Simulation summary

| crystal | symmetry | functional | net spin moment [μB per atom] |
|---|---|---|---|
| Zr3Zn | #123 | PBEsol | 0.00 |
| SrBi3 | #221 | r2SCAN | 0.00 |
| Li5BaCd | #123 | r2SCAN+rVV10 | 0.00 |
| ZnSb2 | #33 | r2SCAN+rVV10 | 0.00 |